Calculated properties

* AgAlP2S6 (C2): r²SCAN+rVV10 G-modulus 20.2 GPa, Young's modulus (Y) 51.0 GPa, Poisson's coefficient ν 0.26, theoretical density 3.18 g/cm3, bulk modulus 27.6 GPa, universal anisotropy index A^U 4.8
* RbMnP2O7 (P21/c): r²SCAN+U G-modulus 36.4 GPa, Young's modulus (Y) 90.1 GPa, Poisson's coefficient ν 0.24, theoretical density 3.46 g/cm3, bulk modulus 56.4 GPa, universal anisotropy index A^U 0.44